DFT results

- α-quartz SiO2 [P3221], C_Si-H_i, total magnetic moment 0 μB for q = +1 and 1 μB for q = 0, metastable configuration at q = 0: r2SCAN (remark: one charge is never the lowest (negative U)) offset ΔQ of the potential energy curve minima for charge states +1 and 0 3.03 amu^½ Å, largest atom displacement on changing charge state, +1/0 0.72 Å